formula; symmetry; case; functional; enthalpy of formation [eV/atom]
Ba₂CuO₂Cl; R3̄m, rhombohedral; -; r2SCAN+rVV10; -2.38
GdNiAl; P6̄2m, hexagonal; -; r2SCAN meta-GGA; -0.55
Hf4Al12H; Cmmm; no spin; r2SCAN meta-GGA; -0.35
BaSrPt; F4̄3m, cubic; -; r2SCAN meta-GGA; -0.68